DFT results

betaII-FeLi2SiO4 | Boltzmann equation in r2SCAN | coherence fraction κ_C/(κ_P + κ_C) at 300 K from r2SCAN BTE calculations 3.38 % | mean relative phonon linewidth at 300 K (BTE, r2SCAN) 1.47 %
PbGeTe2 in Pm, No. 6, temperature: 300, mass of: Pb, mass: 118.7 | Boltzmann equation in r2SCAN+rVV10, with Pb's mass set to 118.7 | relative coherence contribution to the lattice thermal conductivity at 300 K (BTE, r2SCAN, one element's mass changed) 4.93 % | Γ_4ph/Γ_total of heat-carrying phonons at 300 K (r2SCAN, BTE, mass of one element changed) 12.1 % | Λ_50 at 300 K (phonon BTE, r2SCAN, mass of one element changed) 8.0 nm | a-axis lattice thermal conductivity κ_lat at 300 K with mass substitution on one element (r2SCAN, phonon BTE) 1.77 W/mK | b-axis lattice thermal conductivity at 300 K (BTE, r2SCAN) with the atomic mass of one element changed 2.51 W/mK | κ_ph ∥ c (300 K, phonon BTE, DFT-r2SCAN, modified mass for one element) 1.43 W/mK
K3SbS3 in P213, No. 198 | DFT-r2SCAN | rigidity modulus 10 GPa | Young modulus 24 GPa
Sc2YS4 in Cmmm, No. 65 | DFT-r2SCAN | rigidity modulus 52 GPa | Young modulus 125 GPa
In5Pd6Ba3 in Immm, No. 71 | DFT-r2SCAN | mean atomic volume 24 Å^3/atom
La2OS2 in P21/c | DFT-r2SCAN | bulk elastic modulus 81 GPa
TiSe3 in P21/m, No. 11 | rev-vdW-DF2 | density ρ 5.55 g/cc | signed distance to the hull of all other phases (positive above) 8 meV per atom | density of states at the Fermi level 0.25 per eV per atom
SnGaDy2 in P21/m, No. 11 | r2SCAN+rVV10 | rigidity modulus 50 GPa | Young modulus 123 GPa
MnFeO3 in Ibca | r2SCAN+U (remark: the magnetic order is undecided) | maximum local moment m_max 3.98 μ_B | net magnetization 0.00 T | energy of the lowest non-ferromagnetic order relative to the ferromagnetic state -71 meV per magnetic atom
MgCu4Sn in F-43m | DFT-r2SCAN | spectral bandwidth of optical hyperbolicity 0.00 eV | chroma 5 | CIE L* 89 | a* -1 | b* color value (+ yellow, − blue) 5 | lowest plasma energy ħω_p over all polarisations 4.28 eV
TiSmO3Cl in C2/m, No. 12 | DFT-HSE06 (remark: without LO-TO splitting) | maximum zone-center phonon frequency (no LO-TO splitting) 773 cm^-1
Ga3Ge in Fm-3m, No. 225 | DFT-r2SCAN | RMS Fermi velocity v_F,rms 15.66 10⁵ m/s | plasma energy along the a direction 11.92 eV | unscreened plasma frequency along b 11.92 eV | c-axis plasma frequency 11.92 eV